DFT results

[r2SCAN+U] CuCoF6 (C2/m): calculated minimum direct band gap = 1.65 eV
[HSE06 hybrid DFT] CsBeTaO4 (F-43m, #216): calculated minimum direct band gap = 5.82 eV
[HSE06 hybrid DFT] Tl2PdSe2 (Pbam): calculated minimum direct band gap = 0.88 eV
[r2SCAN+U+rVV10] cobalt fluoride hydroxide (Co(OH)F) (Pmn2_1, #31): calculated minimum direct band gap = 3.37 eV
[HSE06 hybrid DFT] Mg2MnH7 (Cmcm, #63): calculated minimum direct band gap = 3.86 eV
[HSE06 hybrid DFT] CsNa(ClO4)2 (R3m): calculated minimum direct band gap = 7.48 eV, density ρ = 2.79 g/cm³, energy above the convex hull of competing phases = 94 meV/atom
[DFT (PBE)] corundum-type dirhodium trioxide, non-spin-polarized: calculated minimum direct band gap = 0.83 eV [observed: Rh2O3 (III, Pbca): band gap = 1.2 eV]
[r2SCAN+rVV10] WICl (P-1, #2), non-spin-polarized: calculated minimum direct band gap = 2.05 eV
[HSE06 hybrid DFT] Cs2TlInF6 (Fm-3m, #225): calculated minimum direct band gap = 5.74 eV
[HSE06 hybrid DFT] BaCuSbSe3 (Cmcm, #63): calculated minimum direct band gap = 1.20 eV
[HSE06 hybrid DFT] Sr2AgO2I (R-3m, #166): calculated minimum direct band gap = 3.86 eV
[HSEsol] K2TiTeS2 (Cmcm, #63): calculated minimum direct band gap = 1.37 eV, density ρ = 3.13 g/cm³, energy above the convex hull of competing phases = -1 meV/atom
[HSE06 hybrid DFT] Tl3SeF (P2_1/m, #11): calculated minimum direct band gap = 1.47 eV
[r2SCANh] Sr2H3Cl (P-3m1): calculated minimum direct band gap = 3.16 eV, density ρ = 3.49 g/cm³, energy above the convex hull of competing phases = 18 meV/atom
[HSE06 hybrid DFT] Ba2LuBiO6 (R-3): calculated minimum direct band gap = 3.74 eV, density ρ = 8.13 g/cm³
[HSE06 hybrid DFT] calcium nitride bromide (Ca2NBr) (R-3m, #166): calculated minimum direct band gap = 3.60 eV, density ρ = 3.54 g/cm³, energy above the convex hull of competing phases = -112 meV/atom
[r2SCAN+U] Ni4UO8 (C2/m): calculated minimum direct band gap = 0.48 eV
[r2SCAN+rVV10] FeIn3O5(OH)2 (R3m, #160): calculated minimum direct band gap = 1.50 eV
[r2SCAN+rVV10] SrEu(CO3)2 (R3m): calculated minimum direct band gap = 0.86 eV
[HSE06 hybrid DFT] Zn4InP (F-43m, #216): calculated minimum direct band gap = 2.74 eV, density ρ = 1.88 g/cm³, energy above the convex hull of competing phases = 405 meV/atom
[HSE06 hybrid DFT] KMgI3 (P6_3/m, #176): calculated minimum direct band gap = 4.41 eV
[HSE06 hybrid DFT] KZnP (P6_3/mmc, #194): calculated minimum direct band gap = 1.69 eV
[HSE06 hybrid DFT] LiHoO2 (R-3m, #166) (remark: 4f levels left out): calculated minimum direct band gap = 6.66 eV
[r2SCAN+U] RbZrVF7 (Cmcm, #63): calculated minimum direct band gap = 2.39 eV